Computed values

CuGa₃P₂Se₂ (space group P4̄m2) was studied in r2SCAN, where its hole effective mass m_h* harmonically averaged over directions equals 0.316 m0.

Within r2SCAN+rVV10, BiSbSe₃ (space group Pmn2₁) is found to have a hole effective mass m_h* harmonically averaged over directions of 0.827 m0.